compound; space group; measured; theory; band gap by PBE0 [eV]
YScO3; Pnma; YScO3 (phase not stated): band gap = 5.8 eV (film, co-sputtered on Ge); PBE0; 7.09
ZrGe2O6; P-31m; -; PBE0; 6.09